ordered In$_{0.5}$Al$_{0.5}$As$_{0.25}$Sb$_{0.75}$ [P1], neutral Al monovacancy (next to 2 As and 2 Sb), 32-atom cell, chemical potentials of the pure elements / MACE-MPA-0 (machine-learned potential) / defect formation energy: 1.5 eV
T2-Ta$_5$B$_2$Si, neutral Ta monovacancy (4-fold site), 32-atom cell, chemical potentials of the pure elements / r2SCAN / defect formation energy: 3.0 eV
YScRuAg(110) [P4mm], 9.3 Å thin film / HSE12s+SOC (remark: doubtful) / density of states within about 0.2 eV of the Fermi level: 0.631 states/eV per atom
Sr5CaO6 [C2/m] / MACE-MPA-0 (machine-learned potential) (remark: without LO-TO splitting) / top optical phonon: 417 cm-1
BaZn$_2$AsSb(100) [P4/nmm], 4.8 Å thin film / PBEsol / work function: 3.9 eV
BaCo$_2$N$_2$, thin (101)-oriented layer, around 8 Å in thickness, indices relative to the ordered structure's axes, outermost Co exchanged for Cu / HISS / largest spin moment on one atom: 1.877 μB
KRhTe$_2$(11-20) [R3m], 8.2 Å thin film / r2SCAN / surface energy: 0.5 J/m2
Co$_3$Pd$_4$Ni [P-6m2], Pd-site Ag (site 2 of 2), doped with 25% silver / LDA / density of states within about 0.4 eV of the Fermi level: 1.095 states/eV per atom / spin polarisation near the Fermi level: -65.32 % / net spin moment of the cell: 7.076 μB / largest spin moment on one atom: 1.898 μB
TiAl$_2$ [P6$_3$/mmc], neutral Al monovacancy (site 2 of 2), simulation box of 36 atoms / HSE06 / density of states within about 0.4 eV of the Fermi level: 0.445 states/eV per atom
Ru$_{2}$Cl$_{5}$Br [Amm2, no. 38], Te at the Cl position (Te$_\text{Cl}$) (site 1 of 3), 1 of 20 replaced / r2SCAN+D3(BJ) / density of states within about 0.4 eV of the Fermi level: 0.618 states/eV per atom
Cs2NaYCl6 [Fm-3m], S substituting for Cl, 1 in 24 / r2SCAN / computed widest gap near the Fermi level: 4.238 eV / computed gap between filled and empty levels: 0.000 eV
In$_2$BiSe$_4$ [Imma], Se-site As (next to 1 Bi and 3 In), on 1 of 16 sublattice sites / r2SCAN / lattice constant a: 8.287 Å / lattice constant b: 8.363 Å / lattice constant c: 11.88 Å / mean distance from the doped site to its 4 nearest neighbours: 2.719 Å / change in volume per atom: -0.674 %
Ru$_2$Si [Pnma] / BEEF-vdW (remark: doubtful: it includes the strain energy of another functional's geometry) / energy of formation: -0.4 eV/atom
AuNiSb(110) [F-43m], 8.5 Å thin film / HISS+SOC / computed band gap: 0.0 eV
La$_3$Co$_3$Sb(0001) [P6$_3$/m], 4.2 Å thin film / PBEsol / net moment: 0.0 μB/atom
InAl4P3Sb2 [R3m], (11-20) surface, 8.2 Å film / WC (remark: doubtful: it includes the strain energy of another functional's geometry) / surface energy: 0.7 J/m2
tetragonal MgF$_2$ / SevenNet-l3i5 (machine-learned potential) / energy of formation: -3.6 eV/atom; vs lab value: formation enthalpy -1124 kJ/mol (298 K, fluorine bomb calorimetry)
MgHf2Ga9 [P4/mmm], neutral Ga-on-Hf antisite, 24-atom cell, from the pure elements / HSE06 (remark: doubtful: it includes the strain energy of another functional's geometry) / defect formation energy: 2.0 eV
Cr$_4$GeSe$_8$ [R-3m] / HSE06 / largest spin moment on one atom: 3.172 μB
IrNi(001) [I4$_1$/amd], 5.6 Å thin film / MS-B86bl / density of states within about 0.2 eV of the Fermi level: 1.518 states/eV per atom
LaAl$_2$Si$_2$ [P-3m1], neutral Al-on-Si antisite, 45-atom cell, chemical potentials of the pure elements / HSE06 (remark: doubtful: it includes the strain energy of another functional's geometry) / defect formation energy: 0.8 eV
Zr$_4$AuAs [P4/mcc] / r2SCAN+D3(BJ) / density of states within about 0.4 eV of the Fermi level: 0.716 states/eV per atom
LaY$_3$Lu$_2$N$_6$ [C2] / r2SCAN (remark: doubtful) / mean electron mass: 0.21 m_e
TiNb3CN3 [Pm-3m], P substituting for C, 1 in 4 / r2SCAN+SOC / density of states within about 0.4 eV of the Fermi level: 0.405 states/eV per atom